Simulation summary

## Ge1 Se3 (P21/c, #14)
r²SCAN+rVV10 results
calculated direct band gap: 1.86 eV